Calculated properties

Calculations on Cs2Ti2O5 in C2/m with DFT-HSE06 yield a calculated band gap of 5.2 eV.
Calculations on K2LaBiS4 in P2/m with DFT-HSE06 yield a calculated band gap of 2.8 eV.
With DFT-HSE06, we obtain for AgNiS₄ in P2/c, #13 a calculated band gap of 0.0 eV.
Calculations on Cs₅Nb₂S₄Cl₉ in Immm, #71 with DFT-HSE06 yield a calculated band gap of 2.7 eV.
Calculations on Ba2BiAs in Cmcm with DFT-HSE06 yield a calculated band gap of 0.0 eV.
Calculations on C₆H₁₀O₂S in Pnma, #62 with DFT-HSE06 yield a calculated band gap of 5.8 eV.
With DFT-HSE06, we obtain for Cu₂SnS₃ in Cmc2₁, #36 a calculated band gap of 0.7 eV.
Calculations on V₃C in Pmmn, #59 with DFT-r2SCAN yield a calculated band gap of 0.0 eV.
Calculations on DyNi(SO₄)(OH)₃ in Pnma, #62 with DFT-HSE06 (remark: 4f levels left out) yield a calculated band gap of 5.7 eV.
With DFT-HSE06, we obtain for KCeMo2O8 in P-3m1 a calculated band gap of 3.0 eV.
Calculations on C₆H₁₂ClCuNO₅ in Cc, #9 with DFT-HSE06 yield a calculated band gap of 3.8 eV.
With DFT-HSE06, we obtain for MnIrO6 in C2 a calculated band gap of 1.5 eV.
Calculations on Eu3GaO6 in Cmc21 with DFT-r2SCAN yield a calculated band gap of 0.3 eV.
With r2SCAN+rVV10, we obtain for CsPuGeTe₃ in P2₁/m, #11 a calculated band gap of 0.5 eV.
Calculations on K₂Y₂UTe₆ in C2/m, #12 with DFT-HSE06 yield a calculated band gap of 1.7 eV.
Calculations on BiTaF8 in P21/m with GW (G0W0@r2SCAN) yield a calculated band gap of 8.3 eV.
Calculations on RbCuH₂F₈ in C2/m, #12 with DFT-HSE06 yield a calculated band gap of 2.6 eV.
Calculations on Zr₂TeSe₃ in Cc, #9 with DFT-HSE06 yield a calculated band gap of 0.5 eV.
With DFT-HSE06, we obtain for CaRh₂Sn₂ in I4/mmm, #139 a calculated band gap of 0.0 eV.
Calculations on CuPt₂S₄ in P2/m, #10 with DFT-HSE06 yield a calculated band gap of 0.9 eV.
With DFT-r2SCAN, we obtain for Li₂Sc₂TiS₆ in C2/m, #12 a calculated band gap of 1.1 eV.
With DFT-HSE06, we obtain for MnSe₃O₉ in Cc, #9 a calculated band gap of 3.2 eV.
With DFT-r2SCAN, we obtain for La₂NiSiN in P2₁/m, #11 a calculated band gap of 0.0 eV.
Calculations on LaIr₂Sn₂ in I4/mmm, #139 with DFT-r2SCAN yield a calculated band gap of 0.0 eV.
Calculations on Ti₆TaAl₃ in P2₁/m, #11 with DFT-r2SCAN yield a calculated band gap of 0.0 eV.
With DFT-HSE06, we obtain for K₂InNpCl₆ in C2/m, #12 a calculated band gap of 3.7 eV.
Calculations on BaZrH2Cl8 in P-1 with DFT-HSE06 yield a calculated band gap of 4.6 eV.
Calculations on MgPd3O6 in Cmmm with GW (G0W0@r2SCAN) yield a calculated band gap of 1.1 eV.
Calculations on C₄H₁₀N₄O₂ in P2₁/c, #14 with DFT-HSE06 yield a calculated band gap of 5.8 eV.
Calculations on Cu₂Ni₃Se₈ in C2/m, #12 with DFT-HSE06 yield a calculated band gap of 0.0 eV.
Calculations on Li3As11 in Cm with DFT-HSE06 yield a calculated band gap of 1.2 eV.
Calculations on Sc₂PtCuGa₄ in Amm2, #38 with DFT-r2SCAN yield a calculated band gap of 0.0 eV.